Simulation summary

At the RPBE//rev-vdW-DF2 level, cyclo[CH(O)CH₂CHCHCHCH]* → cyclo[CCHCH₂CH(O)CHCH]* + H* on Ru(101̄5) (remark: not checked against measurements) shows a reaction energy with each species adsorbed separately of 0.34 eV.